DFT results

Formula & Theory & Remark & E$_{m}$ of the substitutional Al–Ru vacancy pair along [1$\bar{2}$10] [eV] & E$_{m}$ of the substitutional Al–Ru vacancy pair along [10$\bar{1}$$\bar{1}$] [eV] & Activation energy for migration of the Al interstitial or interstitialcy along [1$\bar{2}$10] [eV] \\
\hline
Al diffusion along the symmetric tilt grain boundary of hcp Ru with boundary plane (10$\bar{1}$2) and tilt axis [1$\bar{2}$10] & DFT (PBEsol) & the same calculation in r2SCAN missed its lab check & 2.27 & 2.70 & 0.55 \\